Computed values

OV⁰ in 3C-SiC with back Ge at (+2, +2, 0)% strain
functional: VASP (PBE, k-mesh)
zero-phonon line: 0.8822 eV
Huang-Rhys coupling constant S: 0.972
z-axis Stark dipole moment: -1.23 D

NV in diamond (charge state −1, cap: Ge, strain: (+2, +2, +2)%)
functional: ΔSCF r2SCAN
zero-phonon line: 1.521 eV